PBEsol predicts that IrCoGeO6 (space group P-31m) has a formation energy of -1.1 eV/atom.

rev-vdW-DF2 gives Ti2PtSe6 (space group P-31m) a formation energy of -0.8 eV/atom.

PET-OMat-S (machine-learned potential) gives Fe5Co4Ge (iron cobalt germanide) (space group C2/m) a formation energy of -0.1 eV/atom.

LDA predicts that Ba2IrO4 (space group I4/mmm) (remark: doubtful: it includes the strain energy of another functional's geometry) has a formation energy of -2.4 eV/atom.

LDA gives Cd3Sn2PbAs3Sb3 (space group Cm) a formation energy of 0.0 eV/atom.

PBEsol gives RbMgCrF6 (rubidium magnesium chromium fluoride) (space group P312) a formation energy of -3.0 eV/atom.

GAM gives Pb5STe4 (space group C2/m) (remark: doubtful: it includes the strain energy of another functional's geometry) a formation energy of -0.3 eV/atom.

PBEsol predicts that LuScMn3FeC4 (space group C2) has a formation energy of -0.4 eV/atom.